{"formula": "CuPtZr4", "sg": "P4/mmm, no. 123", "xc": "r2SCAN", "DOS near E_F (about ±0.2 eV) [states/eV per atom]": 0.598}